Relaxed structures from a DFT study of the etch step (*O)2SiF2 + HF(g) + H2O(g) → (*O)SiF3 + *OH + H2O(g) (HF breaking the Si-O back bond, with H2O as the proton's relay; once the site has reacted with 1 HF) on α-cristobalite SiO2(101) with 4.9 NH2 per nm²

They can include metastable forms, forms that only their symmetry keeps from distorting, and reference structures, such as a clean host or a free molecule. Many lattices were held, and may come from another functional. Learned potentials proposed many of the starting structures, and made any amorphous part.

A slab (3 F, 26 H, 7 N, 57 O and 32 Si atoms), relaxed in r2SCAN+rVV10 with the first 40 atoms held:
125
Lattice="12.8567 0 0 -2.0524 12.6918 0 0 0 25" pbc="T T F"
H 7.08 2.814 6
H 3.353 5.987 6
H -0.375 9.16 6
H 8.755 12.333 6
H 1.73 0.184 6.474
H 10.859 3.357 6.474
H 7.132 6.53 6.474
H 3.405 9.703 6.474
O 5.86 1.102 7.332
O 2.133 4.275 7.332
O 11.262 7.448 7.332
O 7.535 10.621 7.332
Si 6.589 2.542 7.355
Si 2.862 5.715 7.355
Si -0.866 8.888 7.355
Si 8.264 12.061 7.355
Si 2.254 0.295 7.843
O 9.267 0.518 7.774
Si 11.383 3.467 7.843
O 5.539 3.691 7.774
Si 7.656 6.64 7.843
O 1.812 6.864 7.774
Si 3.929 9.813 7.843
O 10.941 10.037 7.774
O 0 2.816 7.898
O 9.129 5.989 7.898
O 5.402 9.162 7.898
O 1.675 12.335 7.898
Si 5.232 0.017 8.345
O 2.383 1.84 8.29
Si 1.505 3.19 8.345
O 11.512 5.013 8.29
Si 10.634 6.363 8.345
O 7.785 8.186 8.29
Si 6.907 9.536 8.345
O 4.058 11.358 8.29
O 7.806 2.577 8.414
O 4.078 5.75 8.414
O 0.351 8.923 8.414
O 9.481 12.096 8.414
Si 9.106 1.723 8.846
O 10.41 2.673 8.869
Si 5.377 4.894 8.85
O 6.68 5.848 8.866
Si 1.647 8.066 8.853
O 2.954 9.021 8.865
Si 10.778 11.237 8.855
O -0.771 12.19 8.864
O 1.517 3.821 9.826
O 10.662 7.021 9.813
O 6.96 10.157 9.826
O 5.306 0.602 9.855
O 8.893 1.14 10.345
O 5.176 4.315 10.342
O 1.435 7.509 10.352
O 10.561 10.687 10.355
H 5.205 11.792 10.788
Si 4.593 0.471 11.303
O 0.047 2.238 11.335
Si 0.871 3.634 11.291
O 9.154 5.488 11.311
Si 10.019 6.856 11.279
Si 6.318 9.957 11.293
O 5.552 8.538 11.39
O 1.79 11.744 11.376
O 3.563 1.694 11.52
O 5.256 11.168 11.522
O -0.126 4.865 11.594
O 9.036 8.102 11.577
Si 9.444 1.45 11.839
Si 5.711 4.49 11.86
Si 1.977 7.7 11.867
Si -1.747 10.894 11.868
O 7.187 3.844 12.011
O 3.452 7.053 11.989
O -0.28 10.245 11.998
O 10.86 0.709 12.078
O 9.626 3.024 12.128
O 5.819 6.045 12.291
O 2.084 9.254 12.297
O -1.654 12.46 12.266
O 5.738 0.605 12.44
Si 12.408 1.14 12.418
O 2.056 3.635 12.391
Si 8.702 4.343 12.357
O 11.205 6.832 12.373
Si 4.975 7.421 12.412
O 7.487 10.045 12.405
Si 1.242 10.635 12.433
Si 3.374 2.759 12.748
O 4.689 3.707 12.838
Si -0.339 5.964 12.777
Si 8.807 9.155 12.794
O 8.381 0.831 12.887
O 0.968 6.921 12.866
O 10.078 10.162 12.884
Si 6.929 0.547 13.483
H 8.334 11.92 13.804
N 8.938 4.942 13.931
N -0.208 1.781 13.974
N 5.188 8.012 14
N 1.443 11.279 13.98
H -0.361 2.78 14.106
H 8.817 5.941 14.09
H 1.266 12.267 14.136
N 3.163 1.952 14.227
H 4.831 8.94 14.197
N -0.584 5.188 14.273
N 8.576 8.344 14.268
F 4.972 11.88 14.293
H 11.296 5.07 14.529
H 7.596 8.168 14.478
F 6.635 1.635 14.596
H 2.205 1.859 14.551
H 8.568 4.414 14.711
H 12.277 1.264 14.762
H 4.947 7.393 14.762
H 1.236 10.734 14.803
H 7.209 11.769 14.817
O 8.156 11.949 14.756
H 3.81 2.124 14.981
H -0.038 5.496 15.064
H 9.03 8.757 15.078
H 9.007 10.988 15.653
F 9.494 10.392 16.232

A slab (3 F, 26 H, 7 N, 57 O and 32 Si atoms), relaxed in r2SCAN+rVV10 with the first 40 atoms held:
125
Lattice="12.8567 0 0 -2.0524 12.6918 0 0 0 25" pbc="T T F"
H 7.08 2.814 6
H 3.353 5.987 6
H -0.375 9.16 6
H 8.755 12.333 6
H 1.73 0.184 6.474
H 10.859 3.357 6.474
H 7.132 6.53 6.474
H 3.405 9.703 6.474
O 5.86 1.102 7.332
O 2.133 4.275 7.332
O 11.262 7.448 7.332
O 7.535 10.621 7.332
Si 6.589 2.542 7.355
Si 2.862 5.715 7.355
Si -0.866 8.888 7.355
Si 8.264 12.061 7.355
Si 2.254 0.295 7.843
O 9.267 0.518 7.774
Si 11.383 3.467 7.843
O 5.539 3.691 7.774
Si 7.656 6.64 7.843
O 1.812 6.864 7.774
Si 3.929 9.813 7.843
O 10.941 10.037 7.774
O 0 2.816 7.898
O 9.129 5.989 7.898
O 5.402 9.162 7.898
O 1.675 12.335 7.898
Si 5.232 0.017 8.345
O 2.383 1.84 8.29
Si 1.505 3.19 8.345
O 11.512 5.013 8.29
Si 10.634 6.363 8.345
O 7.785 8.186 8.29
Si 6.907 9.536 8.345
O 4.058 11.358 8.29
O 7.806 2.577 8.414
O 4.078 5.75 8.414
O 0.351 8.923 8.414
O 9.481 12.096 8.414
Si 9.099 1.719 8.847
O 10.409 2.665 8.875
Si 5.375 4.893 8.851
O 6.68 5.851 8.864
Si 1.648 8.064 8.856
O 2.956 9.02 8.865
Si 10.777 11.238 8.852
O -0.773 12.189 8.867
O 5.314 0.632 9.832
O 1.559 3.819 9.825
O 10.712 7.024 9.81
O 6.927 10.191 9.82
O 5.185 4.326 10.346
O 10.524 10.687 10.349
O 8.861 1.123 10.351
O 1.458 7.487 10.351
H 5.334 11.851 10.909
O 0.228 2.14 11.334
Si 0.993 3.568 11.312
O 9.332 5.365 11.267
Si 10.135 6.765 11.287
Si 6.477 9.948 11.341
Si 4.804 0.418 11.363
O 2.009 11.675 11.403
O 5.585 8.626 11.463
O 3.784 1.615 11.732
O -0.047 4.751 11.663
O 9.105 7.947 11.657
O 5.544 11.299 11.678
Si 9.518 1.383 11.805
Si 5.781 4.521 11.839
O -0.171 10.261 11.766
Si -1.666 10.835 11.818
O 10.961 0.687 11.917
O 7.258 3.869 11.929
O 3.536 7.041 11.933
Si 2.046 7.665 11.853
O 9.653 2.934 12.199
O 5.921 6.089 12.235
O 6.105 0.483 12.306
Si 8.769 4.292 12.334
O 2.146 9.211 12.287
O 7.718 9.995 12.336
O -1.609 12.371 12.325
Si 12.481 1.075 12.391
O 2.196 3.593 12.384
O 11.327 6.763 12.372
Si 5.032 7.43 12.423
Si 1.297 10.59 12.387
Si 3.519 2.775 12.849
Si -0.228 5.893 12.807
Si 8.968 9.076 12.814
O 4.803 3.772 12.876
O 1.085 6.84 12.863
O 10.304 9.983 12.878
O 8.55 0.682 12.965
Si 4.958 12.226 13.338
F 3.832 11.058 13.591
H 9.045 0.68 13.848
N 8.976 4.934 13.9
N -0.248 1.729 13.953
H 8.819 5.933 14.025
N 5.213 7.988 14.023
N 1.064 11.087 13.991
H -0.326 2.739 14.064
F 6.103 11.252 14.072
H 4.875 8.928 14.206
H 0.293 11.715 14.171
N -0.487 5.173 14.326
N 8.654 8.37 14.327
N 3.236 2.226 14.422
H 1.877 11.344 14.531
H 2.309 1.87 14.624
H 11.399 5.079 14.604
H 7.675 8.291 14.585
F 6.769 0.417 14.695
H 12.126 1.262 14.709
H 8.562 4.43 14.674
H 4.923 7.37 14.769
H 3.954 1.712 14.911
H 0.102 5.433 15.103
H 9.233 8.613 15.117
H 7.321 12.135 15.151
O 9.688 0.356 15.29
H 9.02 0.728 15.88

A slab (3 F, 26 H, 7 N, 57 O and 32 Si atoms), relaxed in r2SCAN+rVV10 with the first 40 atoms held:
125
Lattice="12.8567 0 0 -2.0524 12.6918 0 0 0 25" pbc="T T F"
H 7.08 2.814 6
H 3.353 5.987 6
H -0.375 9.16 6
H 8.755 12.333 6
H 1.73 0.184 6.474
H 10.859 3.357 6.474
H 7.132 6.53 6.474
H 3.405 9.703 6.474
O 5.86 1.102 7.332
O 2.133 4.275 7.332
O 11.262 7.448 7.332
O 7.535 10.621 7.332
Si 6.589 2.542 7.355
Si 2.862 5.715 7.355
Si -0.866 8.888 7.355
Si 8.264 12.061 7.355
Si 2.254 0.295 7.843
O 9.267 0.518 7.774
Si 11.383 3.467 7.843
O 5.539 3.691 7.774
Si 7.656 6.64 7.843
O 1.812 6.864 7.774
Si 3.929 9.813 7.843
O 10.941 10.037 7.774
O 0 2.816 7.898
O 9.129 5.989 7.898
O 5.402 9.162 7.898
O 1.675 12.335 7.898
Si 5.232 0.017 8.345
O 2.383 1.84 8.29
Si 1.505 3.19 8.345
O 11.512 5.013 8.29
Si 10.634 6.363 8.345
O 7.785 8.186 8.29
Si 6.907 9.536 8.345
O 4.058 11.358 8.29
O 7.806 2.577 8.414
O 4.078 5.75 8.414
O 0.351 8.923 8.414
O 9.481 12.096 8.414
Si 9.101 1.72 8.844
Si 10.78 11.241 8.847
O 10.409 2.67 8.872
Si 5.373 4.89 8.855
O 6.684 5.838 8.867
Si 1.651 8.065 8.854
O 2.956 9.018 8.865
O -0.771 12.193 8.869
O 5.257 0.645 9.839
O 1.561 3.848 9.808
O 10.67 6.988 9.836
O 6.947 10.177 9.82
O 8.884 1.122 10.335
O 5.151 4.312 10.348
O 1.456 7.497 10.355
O 10.575 10.685 10.35
O 5.862 8.223 11.246
O 0.304 2.088 11.279
Si 1.03 3.536 11.29
O 9.394 5.264 11.339
Si 10.154 6.691 11.333
Si 6.393 9.751 11.273
Si 4.8 0.332 11.358
O 2.111 11.543 11.388
O -0.043 4.666 11.7
O 5.119 10.624 11.725
H 5.154 11.588 11.686
O 11.033 0.628 11.839
Si 9.554 1.264 11.791
O 7.283 3.759 11.799
Si 5.784 4.358 11.838
O 3.587 6.988 11.849
Si 2.092 7.596 11.844
O 9.12 7.845 11.789
O -0.148 10.229 11.838
Si -1.64 10.823 11.828
O 3.703 1.393 11.871
O 6.175 0.442 12.252
Si 12.526 1.058 12.348
O 9.631 2.793 12.285
O 2.271 3.568 12.311
Si 8.761 4.161 12.341
Si 5.108 7.288 12.335
O 7.628 9.93 12.304
O 5.875 5.868 12.413
O 11.386 6.722 12.376
O 2.168 9.119 12.375
Si 1.352 10.516 12.403
O -1.561 12.352 12.363
O 8.648 0.342 12.833
O 4.881 3.485 12.848
Si -0.188 5.833 12.822
O 1.159 6.731 12.849
Si 8.905 9.08 12.814
O 10.233 10.021 12.847
Si 3.484 2.658 12.887
H 7.193 12.514 13.463
Si 6.792 0.568 13.747
N -0.256 1.759 13.893
N 8.853 4.779 13.93
N 5.26 8.043 13.866
H 4.958 9.012 13.906
H 9.058 11.606 13.895
H -0.43 2.759 13.987
N 1.254 11.091 13.997
H 8.456 5.703 14.061
H 0.777 11.977 14.122
F 7.413 1.949 14.237
N -0.461 5.147 14.354
N 8.537 8.687 14.429
N 3.037 2.273 14.464
F 5.25 11.943 14.491
O 8.323 11.883 14.463
F 5.413 0.688 14.597
H 2.052 2.109 14.629
H 7.604 8.312 14.582
H 2.096 11.097 14.556
H 12.183 1.263 14.67
H 8.507 4.164 14.657
H 11.433 5.086 14.663
H 4.871 7.547 14.658
H 8.019 11.034 14.823
H 9.224 8.259 15.033
H 3.64 1.72 15.051
H 0.169 5.341 15.116

A slab (3 F, 26 H, 7 N, 57 O and 32 Si atoms), relaxed in r2SCAN+rVV10 with the first 40 atoms held:
125
Lattice="12.8567 0 0 -2.0524 12.6918 0 0 0 25" pbc="T T F"
H 7.08 2.814 6
H 3.353 5.987 6
H -0.375 9.16 6
H 8.755 12.333 6
H 1.73 0.184 6.474
H 10.859 3.357 6.474
H 7.132 6.53 6.474
H 3.405 9.703 6.474
O 5.86 1.102 7.332
O 2.133 4.275 7.332
O 11.262 7.448 7.332
O 7.535 10.621 7.332
Si 6.589 2.542 7.355
Si 2.862 5.715 7.355
Si -0.866 8.888 7.355
Si 8.264 12.061 7.355
Si 2.254 0.295 7.843
O 9.267 0.518 7.774
Si 11.383 3.467 7.843
O 5.539 3.691 7.774
Si 7.656 6.64 7.843
O 1.812 6.864 7.774
Si 3.929 9.813 7.843
O 10.941 10.037 7.774
O 0 2.816 7.898
O 9.129 5.989 7.898
O 5.402 9.162 7.898
O 1.675 12.335 7.898
Si 5.232 0.017 8.345
O 2.383 1.84 8.29
Si 1.505 3.19 8.345
O 11.512 5.013 8.29
Si 10.634 6.363 8.345
O 7.785 8.186 8.29
Si 6.907 9.536 8.345
O 4.058 11.358 8.29
O 7.806 2.577 8.414
O 4.078 5.75 8.414
O 0.351 8.923 8.414
O 9.481 12.096 8.414
Si 9.102 1.721 8.84
Si 10.779 11.241 8.846
O 10.409 2.673 8.87
Si 5.374 4.891 8.854
O 6.684 5.84 8.868
Si 1.65 8.063 8.851
O 2.953 9.019 8.868
O -0.772 12.194 8.868
O 1.55 3.886 9.788
O 10.664 6.976 9.841
O 6.95 10.163 9.825
O 5.265 0.612 9.866
O 8.878 1.127 10.321
O 5.156 4.309 10.348
O 1.446 7.478 10.344
O 10.582 10.67 10.345
O 5.711 8.317 11.244
O 0.398 2.123 11.314
Si 1.021 3.612 11.275
O 9.369 5.258 11.349
Si 10.116 6.691 11.329
Si 6.346 9.806 11.278
Si 4.676 0.4 11.357
O 1.909 11.648 11.412
O 11.109 0.677 11.708
O 3.607 1.554 11.729
O -0.092 4.714 11.661
O 9.083 7.86 11.748
O 5.166 10.816 11.71
Si 9.596 1.232 11.758
O 7.268 3.762 11.839
Si 5.783 4.389 11.839
Si 2.058 7.596 11.837
Si -1.658 10.808 11.83
O 3.538 6.957 11.894
O -0.194 10.144 11.902
H 5.497 11.696 11.957
Si 12.567 1.06 12.314
O 9.628 2.764 12.281
O 2.262 3.753 12.289
Si 8.766 4.132 12.348
Si 5.06 7.314 12.336
O 2.16 9.137 12.32
O 7.571 9.909 12.334
O -1.531 12.344 12.335
O 5.881 5.919 12.364
O 11.324 6.739 12.402
Si 1.316 10.514 12.406
O 5.886 0.516 12.466
O 8.748 0.247 12.74
Si 3.429 2.766 12.822
Si -0.238 5.854 12.815
Si 8.865 9.069 12.804
O 10.178 10.04 12.842
O 4.856 3.544 12.864
O 1.093 6.778 12.851
H 7.257 12.48 13.413
N -0.276 1.723 13.883
N 8.884 4.734 13.946
N 5.231 8.039 13.878
Si 6.406 0.58 13.969
H 12.364 2.714 13.978
H 4.912 9 13.95
N 1.438 11.101 13.991
H 9.187 11.505 13.953
H 8.461 5.644 14.097
H 1.06 12.01 14.219
F 7.283 1.85 14.289
N -0.496 5.143 14.334
N 2.931 2.31 14.365
N 8.54 8.626 14.415
H 1.942 2.107 14.479
O 8.488 11.87 14.519
F 5.043 11.958 14.495
H 12.12 1.199 14.618
H 7.603 8.268 14.579
H 8.565 4.1 14.67
H 11.404 5.065 14.658
H 4.88 7.514 14.669
H 1.37 10.472 14.776
H 8.142 11.069 14.94
F 5.195 0.753 14.979
H 3.517 1.804 15.005
H 9.234 8.151 14.974
H 0.165 5.255 15.085

A slab (3 F, 26 H, 7 N, 57 O and 32 Si atoms), relaxed in r2SCAN+rVV10 with the first 40 atoms held:
125
Lattice="12.8567 0 0 -2.0524 12.6918 0 0 0 25" pbc="T T F"
H 7.08 2.814 6
H 3.353 5.987 6
H -0.375 9.16 6
H 8.755 12.333 6
H 1.73 0.184 6.474
H 10.859 3.357 6.474
H 7.132 6.53 6.474
H 3.405 9.703 6.474
O 5.86 1.102 7.332
O 2.133 4.275 7.332
O 11.262 7.448 7.332
O 7.535 10.621 7.332
Si 6.589 2.542 7.355
Si 2.862 5.715 7.355
Si -0.866 8.888 7.355
Si 8.264 12.061 7.355
Si 2.254 0.295 7.843
O 9.267 0.518 7.774
Si 11.383 3.467 7.843
O 5.539 3.691 7.774
Si 7.656 6.64 7.843
O 1.812 6.864 7.774
Si 3.929 9.813 7.843
O 10.941 10.037 7.774
O 0 2.816 7.898
O 9.129 5.989 7.898
O 5.402 9.162 7.898
O 1.675 12.335 7.898
Si 5.232 0.017 8.345
O 2.383 1.84 8.29
Si 1.505 3.19 8.345
O 11.512 5.013 8.29
Si 10.634 6.363 8.345
O 7.785 8.186 8.29
Si 6.907 9.536 8.345
O 4.058 11.358 8.29
O 7.806 2.577 8.414
O 4.078 5.75 8.414
O 0.351 8.923 8.414
O 9.481 12.096 8.414
Si 9.104 1.721 8.85
Si 10.782 11.239 8.847
O 10.408 2.674 8.865
Si 5.376 4.892 8.852
O 6.681 5.845 8.865
Si 1.648 8.063 8.853
O 2.955 9.023 8.875
O -0.769 12.192 8.867
O 5.27 0.645 9.834
O 1.536 3.849 9.815
O 10.659 6.99 9.828
O 6.914 10.153 9.835
O 8.906 1.151 10.348
O 5.163 4.312 10.344
O 1.433 7.487 10.345
O 10.603 10.657 10.343
O 0.103 2.194 11.237
Si 4.653 0.406 11.301
Si 0.904 3.604 11.278
Si 10.046 6.801 11.305
O 5.691 8.307 11.272
Si 6.309 9.81 11.293
H 4.249 10.656 11.342
O 9.188 5.426 11.356
O 2.065 11.572 11.365
O 3.477 1.474 11.596
O -0.11 4.803 11.64
O 9.085 8.058 11.625
O 5.122 10.845 11.709
Si 9.46 1.378 11.848
Si 2.017 7.632 11.849
Si -1.691 10.891 11.84
Si 5.696 4.395 11.87
O 3.49 6.98 11.927
O 10.916 0.713 12.029
O 7.187 3.775 11.972
O -0.213 10.263 12.006
O 9.598 2.943 12.237
O -1.572 12.459 12.205
Si 12.453 1.116 12.337
O 2.155 9.186 12.279
O 5.806 0.658 12.402
O 2.1 3.582 12.365
Si 8.684 4.279 12.385
O 5.794 5.914 12.413
O 11.248 6.792 12.382
Si 5.014 7.328 12.378
O 7.487 9.972 12.383
Si 1.32 10.574 12.429
Si 3.35 2.62 12.752
O 4.679 3.553 12.801
Si -0.305 5.923 12.806
Si 8.835 9.16 12.791
O 8.456 0.624 12.867
O 1.019 6.861 12.861
O 10.116 10.174 12.857
Si 6.981 0.558 13.467
N 5.19 8.067 13.906
N -0.218 1.659 13.954
N 8.866 4.895 13.961
H 4.939 9.046 13.987
N 1.386 11.283 13.967
H 8.665 5.881 14.107
H 3.17 0.817 14.233
H 0.769 1.757 14.217
N 3.044 1.828 14.223
H 12.181 2.54 14.178
N -0.568 5.21 14.324
N 8.629 8.453 14.317
F 4.747 11.949 14.348
H 2.288 11.306 14.429
F 6.818 1.758 14.487
H 9.69 11.42 14.485
H 11.318 5.12 14.605
H 0.651 11.054 14.639
H 8.503 4.349 14.731
H 4.859 7.565 14.718
H 7.683 8.4 14.674
H 12.173 0.161 14.897
H 9.309 8.597 15.049
H 3.337 2.237 15.098
H 0.02 5.465 15.102
O 9.965 11.939 15.256
H -1.622 11.304 15.61
F -0.777 10.817 15.794

A slab (3 F, 26 H, 7 N, 57 O and 32 Si atoms), relaxed in r2SCAN+rVV10 with the first 40 atoms held:
125
Lattice="12.8567 0 0 -2.0524 12.6918 0 0 0 25" pbc="T T F"
H 7.08 2.814 6
H 3.353 5.987 6
H -0.375 9.16 6
H 8.755 12.333 6
H 1.73 0.184 6.474
H 10.859 3.357 6.474
H 7.132 6.53 6.474
H 3.405 9.703 6.474
O 5.86 1.102 7.332
O 2.133 4.275 7.332
O 11.262 7.448 7.332
O 7.535 10.621 7.332
Si 6.589 2.542 7.355
Si 2.862 5.715 7.355
Si -0.866 8.888 7.355
Si 8.264 12.061 7.355
Si 2.254 0.295 7.843
O 9.267 0.518 7.774
Si 11.383 3.467 7.843
O 5.539 3.691 7.774
Si 7.656 6.64 7.843
O 1.812 6.864 7.774
Si 3.929 9.813 7.843
O 10.941 10.037 7.774
O 0 2.816 7.898
O 9.129 5.989 7.898
O 5.402 9.162 7.898
O 1.675 12.335 7.898
Si 5.232 0.017 8.345
O 2.383 1.84 8.29
Si 1.505 3.19 8.345
O 11.512 5.013 8.29
Si 10.634 6.363 8.345
O 7.785 8.186 8.29
Si 6.907 9.536 8.345
O 4.058 11.358 8.29
O 7.806 2.577 8.414
O 4.078 5.75 8.414
O 0.351 8.923 8.414
O 9.481 12.096 8.414
Si 9.104 1.721 8.85
Si 10.782 11.239 8.846
O 10.408 2.674 8.866
Si 5.376 4.892 8.853
O 6.682 5.844 8.866
Si 1.648 8.063 8.853
O 2.955 9.024 8.875
O -0.769 12.192 8.866
O 5.27 0.641 9.835
O 1.54 3.846 9.816
O 10.655 6.99 9.829
O 6.915 10.149 9.838
O 8.905 1.149 10.347
O 5.165 4.311 10.344
O 1.435 7.491 10.347
O 10.597 10.66 10.34
O 0.105 2.181 11.226
Si 4.662 0.402 11.305
Si 0.905 3.592 11.275
O 9.2 5.4 11.346
Si 10.043 6.784 11.305
O 5.697 8.301 11.276
Si 6.318 9.803 11.299
H 4.257 10.651 11.362
O 2.091 11.563 11.387
O 3.479 1.462 11.6
O -0.111 4.788 11.636
O 9.066 8.024 11.64
O 5.133 10.837 11.725
Si 9.463 1.363 11.847
Si -1.69 10.879 11.838
Si 5.696 4.389 11.872
O 3.493 6.976 11.929
Si 2.018 7.626 11.852
O 10.92 0.699 12.022
O 7.186 3.767 11.973
O -0.205 10.259 11.971
O 9.595 2.925 12.247
O -1.569 12.447 12.213
Si 12.458 1.103 12.328
O 2.155 9.176 12.299
O 5.82 0.671 12.396
O 2.095 3.566 12.368
Si 8.686 4.266 12.383
O 5.796 5.908 12.418
O 11.246 6.778 12.381
Si 5.017 7.322 12.38
O 7.498 9.963 12.388
Si 1.317 10.565 12.43
Si 3.351 2.611 12.755
O 4.677 3.547 12.801
Si -0.306 5.909 12.802
Si 8.846 9.146 12.795
O 10.132 10.143 12.841
O 8.467 0.6 12.869
O 1.02 6.845 12.858
Si 6.989 0.558 13.466
N -0.226 1.669 13.942
N 5.192 8.063 13.907
N 8.869 4.89 13.956
H 4.941 9.043 13.984
N 1.335 11.266 13.975
H 12.208 2.576 14.137
H 8.673 5.877 14.099
H 3.166 0.801 14.227
H 0.758 1.732 14.222
N 3.049 1.814 14.223
N -0.569 5.189 14.317
N 8.645 8.465 14.333
F 4.734 11.958 14.354
F 6.842 1.766 14.48
H 2.209 11.259 14.487
H 11.317 5.115 14.603
H 0.553 11.051 14.595
H 9.211 11.63 14.628
H 8.503 4.347 14.728
H 4.854 7.564 14.719
H 7.704 8.382 14.694
H 12.028 0.271 14.881
H 3.338 2.215 15.103
H 0.027 5.429 15.094
H 9.332 8.621 15.056
O 9.738 12.085 15.296
H 10.975 11.301 15.445
F -1.054 10.765 15.539

A slab (3 F, 26 H, 7 N, 57 O and 32 Si atoms), relaxed in r2SCAN+rVV10 with the first 40 atoms held:
125
Lattice="12.8567 0 0 -2.0524 12.6918 0 0 0 25" pbc="T T F"
H 7.08 2.814 6
H 3.353 5.987 6
H -0.375 9.16 6
H 8.755 12.333 6
H 1.73 0.184 6.474
H 10.859 3.357 6.474
H 7.132 6.53 6.474
H 3.405 9.703 6.474
O 5.86 1.102 7.332
O 2.133 4.275 7.332
O 11.262 7.448 7.332
O 7.535 10.621 7.332
Si 6.589 2.542 7.355
Si 2.862 5.715 7.355
Si -0.866 8.888 7.355
Si 8.264 12.061 7.355
Si 2.254 0.295 7.843
O 9.267 0.518 7.774
Si 11.383 3.467 7.843
O 5.539 3.691 7.774
Si 7.656 6.64 7.843
O 1.812 6.864 7.774
Si 3.929 9.813 7.843
O 10.941 10.037 7.774
O 0 2.816 7.898
O 9.129 5.989 7.898
O 5.402 9.162 7.898
O 1.675 12.335 7.898
Si 5.232 0.017 8.345
O 2.383 1.84 8.29
Si 1.505 3.19 8.345
O 11.512 5.013 8.29
Si 10.634 6.363 8.345
O 7.785 8.186 8.29
Si 6.907 9.536 8.345
O 4.058 11.358 8.29
O 7.806 2.577 8.414
O 4.078 5.75 8.414
O 0.351 8.923 8.414
O 9.481 12.096 8.414
Si 9.105 1.72 8.848
Si 5.374 4.889 8.846
Si 10.779 11.241 8.842
O 10.408 2.675 8.865
O 6.679 5.843 8.867
Si 1.652 8.066 8.852
O 2.955 9.027 8.873
O -0.768 12.189 8.868
O 5.277 0.64 9.834
O 1.539 3.832 9.823
O 10.655 6.986 9.837
O 6.923 10.14 9.843
O 8.916 1.141 10.342
O 5.14 4.265 10.315
O 10.56 10.668 10.332
O 1.475 7.5 10.352
Si 4.671 0.46 11.31
O 0.146 2.183 11.311
Si 0.931 3.599 11.296
O 9.216 5.365 11.323
Si 10.049 6.752 11.314
Si 6.322 9.835 11.314
O 5.731 8.327 11.351
O 2.007 11.661 11.439
O 3.528 1.569 11.575
O -0.088 4.798 11.645
H 4.238 10.519 11.625
O 9.059 7.97 11.696
O 5.13 10.884 11.67
Si 9.504 1.339 11.833
Si 5.74 4.369 11.811
Si -1.707 10.861 11.822
O 7.218 3.714 11.864
Si 2.031 7.661 11.866
O -0.226 10.21 11.897
O 10.955 0.656 11.98
O 3.505 7.016 11.993
O 9.645 2.902 12.238
Si 8.697 4.214 12.337
O 5.874 5.907 12.272
O 2.15 9.228 12.288
O -1.568 12.411 12.256
O 5.833 0.687 12.405
Si 12.474 1.086 12.376
O 2.126 3.606 12.386
O 11.231 6.741 12.416
Si 5.048 7.296 12.401
O 7.529 10.019 12.381
Si 1.267 10.587 12.401
Si 3.404 2.683 12.766
O 4.753 3.577 12.815
Si -0.282 5.916 12.812
O 0.999 6.904 12.841
Si 8.833 9.146 12.787
O 10.149 10.101 12.84
O 8.496 0.598 12.857
Si 7.019 0.566 13.458
N -0.161 1.734 13.936
N 8.782 4.826 13.93
N 5.13 7.934 13.982
N 1.297 11.201 14.001
H -0.305 2.733 14.071
H 8.291 5.702 14.082
H 1.361 12.215 14.099
N 3.201 1.898 14.265
N -0.46 5.199 14.343
H 6.079 8.036 14.336
N 8.513 8.431 14.312
F 4.787 11.978 14.357
H 2.231 1.783 14.546
F 6.887 1.791 14.459
H 0.568 10.866 14.621
H 12.332 1.224 14.729
H 8.518 4.177 14.662
H 11.451 5.098 14.691
H 4.566 7.423 14.66
H 9.259 7.853 14.683
H 4.001 9.476 14.779
H 2.667 10.269 14.916
H 3.763 2.223 15.04
H 8.211 9.067 15.041
H 0.178 5.493 15.07
O 3.258 9.641 15.389
H 2.753 8.249 15.523
F 2.592 7.276 15.553
